DFT results

CsRbSnBrCl5 (Imm2) (temperature: 300) was studied in Boltzmann equation in r2SCAN, where its mean relative phonon linewidth at 300 K (BTE, r2SCAN) equals 16.38 %.

Sn17Ge6 (I-43m) was studied in r2SCAN meta-GGA, where its V/N equals 35.1 Å³ per atom.

V3SbO10 (P1) was studied in r2SCAN meta-GGA, where its calculated band gap equals 2.17 eV.

Within r2SCAN meta-GGA, Co2NiCaO6 (C2/m) is found to have a magnetic moment of 0.00 μB per atom.

Within r2SCAN meta-GGA, a (10-1) slab of Nb3Al5Ga6MgO24 (Cm) is found to have a surface energy of 1.13 J m-2.

Cu5Te4 (P-3m1) was studied in r2SCAN meta-GGA, where its ΔE_f equals -0.06 eV/atom.

Within r2SCAN+rVV10, HfPbCl6 (R-3) is found to have a calculated density of 4.55 g/cc, a decomposition energy (negative if stable) of 10 meV/atom and a crystal binding energy relative to isolated atoms of 4.09 eV/atom.

The (110) surface of Sc2GaN3 (Cmc21) was studied in r2SCAN meta-GGA, where its surface energy equals 1.59 J m-2.